Within r²SCAN+rVV10, the reaction Ru(EtCp)(dmpd) → C14H19Ru* + H* (by C-H scission; Ru(EtCp)(dmpd) = (2,4-dimethylpentadienyl)(ethylcyclopentadienyl)ruthenium) at a full inhibitor layer of butanal (bound by butanal → C4H7O* + ½ H2; 3.8 per nm²) on bare Ru(0001) (1.57 nm² cell) is found to have a Bader charge of the reacting Ru atom at the transition state of 0.09 e, a Bader charge of the reacting C atom at the transition state of -0.13 e and a Bader charge of the reacting H atom at the transition state of -0.07 e. Within ωB97M-V/SMD//B3LYP-D4 with 12 explicit outer waters, the aqueous [As(C6H4O2)(OH)4]⁻ ion (octahedral, singlet, ligand bound by 2 phenolic O; ligand, in any protonation state: catecholate) is found to have a total intrinsic atomic orbital charge on the outer waters of -0.22 e. Within RPBE, bulk self-diffusion of copper (remark: the same calculation in r2SCAN missed its lab check) is found to have a migration barrier of the Cu vacancy of 0.69 eV and a migration barrier of the Cu self-interstitial of 0.12 eV. Within rev-vdW-DF2, the bond-breaking step CH3CH2OH* → CH3CHOH* + hydrogen adatom on rhodium (111) with a preadsorbed CO density of 9.9 nm⁻² (1.01 nm² cell) (remark: this method missed its lab check on clean surfaces' barriers; includes a transfer of charge that depends on the cell, and is probably overstated; the barrier may be too high, as the path starts above the reactants' lowest state; the barrier may be too low, as DFT didn't follow the whole path) is found to have a reverse activation barrier from the separately adsorbed products of 0.58 eV. An ordered monolayer of the phosphonic acid C10H6F17O3P (R-PO(OH)2 → RPO3* + H2, R = 1H,1H,2H,2H-perfluorodecyl) on bare (110)-oriented tungsten surface (2.83 molecules per nm², 1 per cell) was studied in BEEF-vdW on rev-vdW-DF2 geometries (remark: not checked against measurements), where its reaction energy per molecule (from the uncoated surface and the gas, negative if favourable) equals -3.76 eV and its work function of the uncoated surface equals 5.07 eV. Within r2SCAN, interstitial H at the Si-terminated CoSi2(111) ∥ Ta-terminated WC-prototype TaN(0001) coincidence interface (one solute atom per 0.86 nm², matched at 7:12 surface cells, rotated by 10.9°, TaN strained by -2.2% and -2.2%) (remark: not checked against measurements; an idealized interface, with no sites tried inside the TaN; the conductor would break within itself first) is found to have a free-surface segregation energy from an interstitial site in bulk CoSi2 (negative if bound) (solute on the TaN fracture surface) of -2.34 eV. The Al_Si-Cr_i associate in diamond cubic elemental silicon (Fd-3m) (charge 0, spin 5/2, about C3v symmetry, nucleus: Si with 4 Si at 2.32 to 2.41 Å and 1 Cr at 2.50 Å, 2.5 Å from the atom with the most spin, mean of 3 alike) was studied in DD-PBE0 on HSE06 geometries (remark: the isotropic part lacks core polarization), where its isotropic ²⁹Si hyperfine coupling a equals 7.77 MHz and its axial ²⁹Si hyperfine coupling b (A∥ = a + 2b) equals 0.81 MHz. Within binary-encounter-Bethe (BEB) theory on Hartree-Fock orbitals with an ωB97M-V threshold, gaseous SnCp(OH) (name: (cyclopentadienyl)(hydroxo)tin) (remark: not checked against measurements) is found to have a total electron-impact ionization cross section at 70 eV of 16.8 Å², a total electron-impact ionization cross section at 100 eV of 16.1 Å², a total electron-impact ionization cross section at 200 eV of 12.7 Å², a total electron-impact ionization cross section at 500 eV of 7.36 Å² and a total electron-impact ionization cross section at 1000 eV of 4.45 Å². a threefold-coordinated Ge atom with one dangling bond and three Ge neighbours, near the interface between SiO2 and Ge(001) (1.1 Å into the Ge from interface 2, total charge 0, reaction: Ge• + H2 → Ge-H + H) was studied in r²SCAN+rVV10 (remark: one path at one site in one model; the end was held apart, and is no minimum; a doubtful saddle; no saddle lies above both ends; not checked against measurements), where its reverse barrier equals 0.00 eV. Within ωB97M-V/C-PCM//B3LYP-D4, the aqueous cleavage of the Sn-O bond of Sn(OH)3-OGa(OH)2(H2O) (a cluster model of an oxide of In, Ga, Zn or Sn, such as IGZO or ITO) by oxalic acid (3 further explicit waters, etchant at 1 mol/L, a path on which the metal first binds the new group) (remark: this method missed its lab check; includes the metal's uptake of water; the metal may hold too few waters; forms with a further bridge, which can be much lower, were left out) is found to have a Gibbs energy of the product complex relative to the separated reactants (25 °C) of -94.3 kJ/mol. The reaction Mo(CO)6 → Mo(CO)6* (between the inhibitors) at a full inhibitor layer of trimethylamine (bound by NMe3 → C3H8N* + ½ H2; 3.3 per nm²) on Mo (110), bare (1.54 nm² cell) was studied in r²SCAN+rVV10 (remark: not checked against measurements; the top may be a constrained point on the way into the layer), where its transition-state energy (relative to the separated reactants) equals -0.56 eV. Within r²SCAN+rVV10, wurtzite Zn0.67Mg0.33O with Hf on 2.08% of the cation sites and compensating vacancies on 2.08% of the cation sites (stress-free, one quasi-random Zn30Mg16HfO48 cell) (remark: the same calculation in HSE06 missed its lab check) is found to have a calculated band gap (counting any defect levels) of 1.86 eV.